Simulation summary

| formula | space group | system | functional | remark | result |
|---|---|---|---|---|---|
| pristine Cu(111) | - | reaction HfCp(NMe2)3 → C11H22HfN3* + H* (by C-H scission; HfCp(NMe2)3 = (cyclopentadienyl)tris(dimethylamido)hafnium) at a full inhibitor layer of ethanol (bound by EtOH → C2H5O* + ½ H2; 4.7 per nm²), less one molecule per cell,, 1.48 nm² supercell | r²SCAN+rVV10 | the inhibitors move aside, over an unknown barrier | Bader charge of the reacting Cu atom at the transition state 0.12 e; Bader charge of the reacting C atom at the transition state 0.47 e; Bader charge of the reacting H atom at the transition state -0.25 e |
| the reaction CH2CO* → CH2* + CO* on Si-terminated MnP-type RhSi(011) (axes b < a < c) | - | - | r²SCAN+rVV10//rev-vdW-DF2 | the same calculation in rev-vdW-DF2 missed its lab check | activation energy from the adsorbed reactant 1.11 eV; TS energy vs. gas-phase reactant -0.84 eV |
| F added to a threefold-coordinated Si atom (bonded to three C) near the 4H-SiC(1-100)–SiO2 interface | - | Δz = 0.4 Å into 4H-SiC from interface 2 | r2SCAN meta-GGA | one site in one model; shallow levels aren't counted; a lower structure may be missing | stable charge state across the 4H-SiC band gap 0.00 e |
| wurtzite GaN | P63mc | Au on Ga's site, net spin 2 μB at charge 0 and 1 μB at charge -1 | DD-r²SCAN + one-dimensional multiphonon theory with HSE06 coupling | from an extrapolated curve; other routes probably dominate; such values missed their lab check badly, and real capture can be far faster | σ_n(T = 300 K) for direct multiphonon capture of an electron at a defect of charge 0 7e-24 cm²; direct multiphonon hole capture cross-section at 300 K, charge state -1 7.9e-22 cm² |
| As in place of one Si atom 4.4 Å below the Si-terminated C54-TiSi2(111) surface | - | axes a < b < c | RPBE on rescaled rev-vdW-DF2 geometries | the same calculation in rev-vdW-DF2 missed its lab check on pure metals; the clean surface is partly reconstructed | energy change on replacing one silicon atom with arsenic drawn from gaseous AsH3 less 3/2 H2, the removed atom going to solid silicon -0.17 eV |
| a-WO3 surface (4.1 OH nm⁻²) representing the native oxide of tungsten | - | reaction butanal → C4H7O* + H* (by C-H scission), 1.46 nm² supercell | rev-vdW-DF2//r²SCAN+rVV10 | not checked against measurements; one patch of a glass that a learned potential made | energy of the adsorbed products relative to the separated reactants -0.13 eV |
| bare Pnma-NiSi(010) (shortest cell edge along b) | - | C atom (in C3H9Si; bonded to 3 H and Si; one of 3 alike) of reacted SiMe3F (split into C3H9Si (on Si) and F (on Si)), θ = 0.89 nm⁻² | r²SCAN ΔSCF on r²SCAN+rVV10 geometries | its lab check passed, but had no case like this; the thin slab distorts; the surface is metastable, as it has a lower form; other products may be lower | BE(C 1s) relative to the Fermi edge with single-line experimental calibration 283.62 eV |
| gaseous GaMe2Cl | - | name: chlorodimethylgallium | B2GP-PLYP-D3(BJ)//ωB97X-D3(BJ) | - | vertical IP 10.04 eV |
| hydroxylated α-Al2O3(0001), with 15.3 bridging OH per nm² | - | Zr atom (bonded to 4 Cl, and to 3 O of the surface) of intact adsorbed ZrCl4, coverage 0.73 per nm² | r²SCAN on r²SCAN+rVV10 geometries | - | net Bader charge of the zirconium atom in the ground state 2.52 e; Zr Bader charge (core-hole state, incl. hole charge) 2.45 e; Bader electron gain ΔN of the adsorbate in response to core ionization (overestimates the transferred charge) 0.34 |
| gaseous bromine (Br2) | - | Br atom (bonded to Br; one of 2 alike), molecule in isolation | RPBE ΔSCF on r²SCAN+rVV10 geometries | - | binding energy E_b of the bromine 3d5/2 level with respect to the vacuum level on a scale anchored to one measured peak 77.39 eV; Br 3d5/2 binding energy shift relative to Br bonded to H in gas-phase HBr 0.03 eV |
| surface decomposition of Ta(C2H5)I4* to Ta(C2H4)I4* + H* on the Al termination of Al3Ta(110) | - | - | harmonic transition-state theory on optB88-vdW//rev-vdW-DF2 | the same calculation in rev-vdW-DF2 missed its lab check on barriers; a lower minimum than the products' lies just after the saddle | log₁₀(k_−1/s⁻¹), reverse step, per site with θ = 1 for each reacting adsorbate, T = 300 °C 5.0 |
| CH3CCH on the Al/Ir-terminated (110) surface of IrAl | - | - | rev-vdW-DF2 | this method missed its lab check on binding energies | harmonic Gibbs free energy of adsorption at 10 Pa and 200 °C -1.34 eV; harmonic Gibbs free energy of adsorption at 10 Pa and 300 °C -1.07 eV; harmonic Gibbs free energy of adsorption at 10 Pa and 400 °C -0.80 eV |